Calculated properties

VZn2BiO6 in P-1, Cr incorporated on the Zn sublattice, site 2i at 0.28 0.39 0.67, in the growth that favours it most
functional: r2SCAN with HSE06 band edges
formation energy with the Fermi level at midgap: 1.14 eV

chalcopyrite InCuTe2, Tm incorporated on the In sublattice, in the growth that favours it most
functional: r2SCAN+rVV10 with HSE06 band edges
formation energy with the Fermi level at midgap: 1.18 eV